Simulation summary

When O6Ra2TaTl (#225) is calculated with PBEsol (remark: without LO-TO splitting), the ω_max(Γ) is 769 cm^-1.

When AlNbO4 (#109) is calculated with TM, the calculated band gap is 2.14 eV.

We ran r2SCAN on rocksalt OZn (#225) (+0.75% uniaxial strain along [001]) and found that its density is 6.888 g/cm3, its mean distance to the closest neighbouring atom is 2.133 angstrom, its shortest Zn–neighbor distance in the first coordination shell is 2.133 angstrom, its longest Zn–X distance (X = first-shell neighbor) is 2.155 angstrom and its mean transverse normal strain is -0.277 %. In experiments on unstrained OZn (rock salt, Fm-3m), the density is 6.91 g/cm³.

We ran SevenNet-l3i5 (machine-learned potential) on Al3CoGe2Sc3 (#189) and found that its cell volume per atom is 17.0 Å^3/atom.

We ran HSE06 on half-Heusler RuTeZr and found that its formation energy per atom is -0.98 eV atom⁻¹.

When CuGe2MnY (#119) is calculated with PBEsol, the aggregate shear-wave velocity VS is 2.826 km s⁻¹ and the Debye temperature from elastic constants is 367.3 K.

We ran r2SCAN on Mg2O3Zn (#11) and found that its calculated direct gap Eg,dir is 3.910 eV.

When MgBi2O6 (C2/m) is calculated with HISS+SOC (remark: doubtful), the harmonic mean of the directional hole effective masses is 2.730 m_e.

We ran HSE06 on PtS10Sn2Ti2 (#164) and found that its calculated direct gap Eg,dir is 1.171 eV and its harmonic mean of the directional hole effective masses is 2.132 m_e.

We ran HSE06 on Co2In3Ti3 (#189) and found that its mean density of states in a window of roughly ±0.2 eV centred on EF is 0.203 states/eV per atom.

When LiMgRbSe2 (#119) is calculated with PBEsol, the electron effective mass m* is 0.22 m_e.

When RbK4AgO2Te (P4/mmm) is calculated with PBEsol, the cell volume per atom is 30.0 Å^3/atom.

When NiSe (#225) is calculated with r2SCAN, the mean density of states in a window of roughly ±0.4 eV centred on EF is 0.711 states/eV per atom and the highest zone-center phonon frequency of the computed cell is 182.5 cm^-1.

When Al2AsIn2N3 (#6) (-1% biaxial strain in the (001) plane) is calculated with PET-MAD-S 1.6 (machine-learned potential), the cell volume per atom is 15.0 Å^3/atom.

When Ga5N3P2 (#160) is calculated with HISS, the cell volume per atom is 14.3 Å^3/atom.

When GeN4O2Ti3 (#1) is calculated with r²SCAN+D3(BJ) (remark: doubtful: it includes the strain energy of another functional's geometry), the mixing enthalpy with respect to Cmc21 Ge2N2O and Cmc21 Ti2N2O is 30.67 meV per atom.